TiSi (P4/mmm)
functional: r2SCAN meta-GGA
near-Fermi-level density of states (DOS, window half-width ≈ 0.2 eV): 0.916 states/eV per atom

α-Ti, +3.6% shear strain between [0001] and [11-20]
functional: HSE06 hybrid DFT
near-Fermi-level density of states (DOS, window half-width ≈ 0.2 eV): 0.581 states/eV per atom
average Fermi velocity: 4.153 10⁵ m/s
elastic strain energy: 5.045 meV atom⁻¹
τ_shear: 2.499 GPa

Si2CGe (#25), -2.25% uniaxial strain along [010]
functional: vdW-DF
near-Fermi-level density of states (DOS, window half-width ≈ 0.2 eV): 0.053 states/eV per atom
uniaxial stress σ (positive in tension): -4.225 GPa

Ta2Ru3 (#139)
functional: HSE06 hybrid DFT
near-Fermi-level density of states (DOS, window half-width ≈ 0.2 eV): 0.454 states/eV per atom

Ca2HfZrSbP3 (#6), +0.5% biaxial strain in the (001) plane
functional: GGA-PBEsol
near-Fermi-level density of states (DOS, window half-width ≈ 0.2 eV): 0.194 states/eV per atom
elastic strain energy: 0.407 meV atom⁻¹
average in-plane stress (σ_xx + σ_yy)/2 (tensile > 0): 0.627 GPa

TiIrGe (#187), +0.75% uniaxial strain along [0001]
functional: r2SCAN meta-GGA
near-Fermi-level density of states (DOS, window half-width ≈ 0.2 eV): 0.681 states/eV per atom
average Fermi velocity: 4.129 10⁵ m/s
elastic strain energy: 0.936 meV atom⁻¹
uniaxial stress σ (positive in tension): 2.404 GPa

PtCu2 (#139)
functional: optPBE-vdW
near-Fermi-level density of states (DOS, window half-width ≈ 0.2 eV): 0.379 states/eV per atom
average Fermi velocity: 7.777 10⁵ m/s

VPtS3Te (#156)
functional: DFT-LDA
near-Fermi-level density of states (DOS, window half-width ≈ 0.2 eV): 0.499 states/eV per atom
degree of spin polarisation around E_F: 28.42 %
maximum local spin moment: 0.933 μ_B

HfZr2TiN4 (#47)
functional: GGA-PBEsol
near-Fermi-level density of states (DOS, window half-width ≈ 0.2 eV): 0.350 states/eV per atom
G_VRH: 168.1 GPa
Young's modulus (Voigt–Reuss–Hill average): 418.4 GPa
ν_VRH: 0.245
aggregate compressional wave velocity V_P: 7.583 km/s
shear sound speed (polycrystalline): 4.408 km/s

CaYNi2As2 (P-3m1)
functional: optB86b-vdW
near-Fermi-level density of states (DOS, window half-width ≈ 0.2 eV): 0.419 states/eV per atom

BaZnGeSi2 (#119)
functional: vdW-DF3-opt1
near-Fermi-level density of states (DOS, window half-width ≈ 0.2 eV): 0.359 states/eV per atom

BaNiPF (#129), -1.6% biaxial strain in the (001) plane
functional: HSE06 hybrid DFT
near-Fermi-level density of states (DOS, window half-width ≈ 0.2 eV): 0.283 states/eV per atom

Mg7Ga (#187)
functional: BEEF-vdW
near-Fermi-level density of states (DOS, window half-width ≈ 0.2 eV): 0.420 states/eV per atom

Y2PtCu (Amm2)
functional: GGA-PBEsol
near-Fermi-level density of states (DOS, window half-width ≈ 0.2 eV): 0.622 states/eV per atom
average Fermi velocity: 4.156 10⁵ m/s
G_VRH: 30.45 GPa
Young's modulus (Voigt–Reuss–Hill average): 82.38 GPa
ν_VRH: 0.353
aggregate compressional wave velocity V_P: 3.960 km/s

fcc Pt, +2.25% biaxial strain in the (111) plane, other dimensions held
functional: GGA-PBEsol
remark: doubtful: the average over energy may be far from the value at the Fermi level itself, and can even change the other way
near-Fermi-level density of states (DOS, window half-width ≈ 0.2 eV): 1.884 states/eV per atom

Pd5Ge2Si3 (#123), on the lattice of Ru5Ge2Si3
functional: WC
near-Fermi-level density of states (DOS, window half-width ≈ 0.2 eV): 0.297 states/eV per atom